Computed values

| Formula | Symmetry | Case | Functional | Remark | Calculated lowest direct bandgap [eV] |
|---|---|---|---|---|---|
| CuHg2AlS4 | I-42m | using the CuHg2AlSe4 cell parameters | r2SCAN | doubtful: the gap is so narrow that the bands may be crossed or inverted | 0.044 |